First-principles data

| formula | space group | theory | result |
|---|---|---|---|
| chondrodite Mg5Si2O8F2 | - | r2SCAN shifted to the HSE06 gap | direct absorption onset at α = 1 μm⁻¹ 7.56 eV; computed absorption threshold measured from the band-gap energy 0.53 eV; direct absorption onset at α = 10 μm⁻¹ 8.18 eV; direct absorption coefficient at 589 nm 0.00 per μm; ideal solar cell efficiency for a 0.5 μm thick absorber with direct absorption only 0.0 % |
| monoclinic GeSe2F5 | C2/m | r2SCAN+rVV10 | n(F 2p) per atom summed over filled states 5.6; band center ε_2p − EF of occupied F states -4.50 eV |
| orthorhombic niobium germanide (Nb8Ge) | Fmmm | r2SCAN | elastic tensor component C11 249 GPa; elastic tensor component C12 140 GPa; elastic tensor component C13 138 GPa; elastic tensor component C22 227 GPa; elastic tensor component C23 154 GPa; elastic tensor component C33 241 GPa |
| Rb3Ge2I7 | I4/mmm | r2SCAN+rVV10 | average Bader volume of Rb 32.1 Å³; average Bader volume of Ge 18.4 Å³; average Bader volume of I 51.3 Å³ |
| rhombohedral zinc hexafluorozirconate | R-3 | r2SCAN | absolute value of eQV_zz/h at the zirconium nucleus 2.53 MHz; position of the highest-frequency peak in the zirconium NQR spectrum 0.758 MHz; Vzz(F) 7.03 ×10²¹ V/m²; EFG asymmetry (F) 0.13 |
| trigonal Ti4Al2CN | P-3m1 | r2SCAN | elastic tensor component C11 315 GPa; elastic tensor component C12 53.7 GPa; elastic tensor component C13 92.3 GPa; elastic tensor component C33 290 GPa; elastic tensor component C44 130 GPa; elastic tensor component C14 0.9 GPa |
| orthorhombic Zr2At3Cl3 | Amm2 | r2SCAN+SOC | r2SCAN band gap with spin-orbit coupling 0.23 eV |
| alpha-VO(HPO4)·2H2O | - | r2SCAN+U+rVV10 | mean atomic spin moment of vanadium including its induced spin density 1 μ_B |
| tetragonal Cs2MoI2Cl4 | I4/mmm | r2SCAN+U+rVV10 | average Bader volume of Cs 37.8 Å³; average Bader volume of Mo 13.4 Å³; average Bader volume of I 45.8 Å³; average Bader volume of Cl 31.6 Å³ |
| cubic SrLaZnGa intermetallic | F-43m | r2SCAN | Bader partial charge averaged over Sr sites 1.27 e; Bader partial charge averaged over La sites 1.23 e; Bader partial charge averaged over Zn sites -0.97 e; Bader partial charge averaged over Ga sites -1.53 e |
| LaPt3Cu2 | P6/mmm | r2SCAN | cell volume per atom 17.3 Å³/atom |
| triclinic C6H8AgBF4N4 | P-1 | r2SCAN+rVV10 | ΔE(VB1–VB2) 0.23 eV |
| monoclinic Ca8RhAg2 intermetallic | C2/m | r2SCAN | worst-axis ρ0λ 24.7 ×10⁻¹⁶ Ω m² |
| trigonal francium bismuth chloride (Fr3Bi2Cl9) | P-3m1 | r2SCAN+rVV10 | computed bandgap 3.41 eV |
| Ca2AuAs2 | C2/m | r2SCAN | distance between nearest arsenic atoms 2.47 Å; shortest Au–As bond length 2.52 Å; shortest Ca–As bond length 2.93 Å |
| monoclinic RuPS | P2_1/c | r2SCAN shifted to the HSE06 gap | refractive index n along [010] at λ = 589 nm 4.17; refractive index at 589 nm for light polarized at 34° to a 4.78; n at 589 nm along the indicatrix axis 55° from the crystallographic c axis 5.00 |